DFT results

Al2 O3, primary knock-on oxygen atom, corundum structure, PKA coordinated by 4 Al, 190-atom supercell, T = 0 K, recoil away from a neighbor about 3° off that bond axis, 45° from the direction to a bonded neighbor, 60° from the c axis, impact parameter 1.0 Å with the O atom 4.5 Å ahead, single trajectory at a PKA energy of 35.7 eV by PBEsol on r2SCAN geometries (remark: not checked against measurements) → highest potential energy of any trajectory frame, referenced to the ideal crystal 24.12 eV
Si (space group Fd-3m), recoiling Si atom, bonded to 4 Si, 144-atom cell at 0 K, kicked along [0.83 -0.98 -1], 5° from pointing at a bonded neighbour, on a line that passes 0.2 Å from the Si atom 2.4 Å ahead, one trajectory after a recoil of 14.3 eV by PBEsol on r2SCAN geometries (remark: not checked against measurements) → highest potential energy of any trajectory frame, referenced to the ideal crystal 9.66 eV